First-principles data

formula & space group & system & method & remark & principal ¹⁷O hyperfine value (smallest in size) [MHz] & principal ¹⁷O hyperfine value (middle in size) [MHz] & principal ¹⁷O hyperfine value (largest in size) [MHz] & core-polarization part of the isotropic ¹⁷O hyperfine coupling [MHz] \\
\hline
m-zirconia & - & H-Nb pair (H_i–Nb_Zr), charge -1, spin 1/2, about C1 symmetry, nucleus: O with 3 Zr at 2.09 to 2.25 Å, 1 H at 2.16 Å and 1 Nb at 2.18 Å, 2.18 Å from the atom with the most spin & HSE06 & - & -1.98 & 5.71 & 7.69 & 0.81 \\
sapphire (alumina) & - & Zn-C pair (Zn_Al–C_Al), charge +1, spin 1/2, about C1 symmetry, nucleus: O with 3 Al at 1.77 to 1.87 Å, 2.58 Å from the atom with the most spin & HSE06 & - & -2.82 & -2.88 & -24.0 & 5.46 \\
HfZrO4 (HZO) & No. 7 & W-F pair (W_Hf–F_O), polar orthorhombic phase, Hf and Zr in alternate (001) planes, charge 0, spin 3/2, on the O site with 2 Hf and 1 Zr at a mean 2.11 Å, about C1 symmetry, nucleus: O with 2 Zr at 2.01 to 2.14 Å and 1 W at 2.06 Å, 2.06 Å from the atom with the most spin & HSE06 & - & 2.87 & -3.38 & -3.58 & 1.46 \\
monoclinic hafnium oxide & No. 14 & Sr-S pair (Sr_Hf–S_O), charge -1, spin 1/2, on the O site with 3 Hf at a mean 2.08 Å, about C1 symmetry, nucleus: O with 3 Hf at 2.07 to 2.20 Å and 1 Sr at 2.42 Å, 3.02 Å from the atom with the most spin & HSE06 & this charge is never the stable one & -4.79 & -4.82 & -16.9 & 3.18 \\